Computed values

Lead at the tin position (PbSn) in AuSnAs (space group No. 156) (1 in 9) was studied in MACE-MPA-0 (machine-learned potential), where its energy of substitution equals 0.23 eV.

Mg3AlSc2Cd2 (space group No. 71) was studied in LDA (remark: doubtful: it includes the strain energy of another functional's geometry), where its E_mix (ref. Mg2ScCd and Al2ScCd, both I4/mmm) equals -30.91 meV/atom.